Calculated properties

Q: What does r²SCAN give for In2Ga4NP4As (P1) (+1% biaxial strain in the (100) plane)?
A: The frequency of the lowest Γ-point optical mode (negative values denote imaginary frequencies) is 69.45 cm^-1.

Q: What does LDA give for marcasite-type RuN2 (uniaxial [001] strain of +4.5%)?
A: The volume is 8.8 A^3/atom.